DFT results

When Sr2PdCuGa4 in Amm2, #38 is calculated with DFT-r2SCAN, the perceptual lightness L* is 74, the a* coordinate in CIELAB color space is 7, the b* (CIELAB color) is 0.00 and the C*ab is 7.
We ran DFT-r2SCAN on TiTaPd in P4/nmm, #129 and found that its perceptual lightness L* is 82, its a* coordinate in CIELAB color space is -3, its b* (CIELAB color) is 4 and its C*ab is 5.
We ran DFT-r2SCAN on Ti4AgC3 in P6_3/mmc, #194 and found that its perceptual lightness L* is 74, its a* coordinate in CIELAB color space is 3, its b* (CIELAB color) is 2 and its C*ab is 4.
We ran DFT-r2SCAN on Ru3IrO8 in Immm, #71 and found that its perceptual lightness L* is 61, its a* coordinate in CIELAB color space is 22, its b* (CIELAB color) is 16 and its C*ab is 27.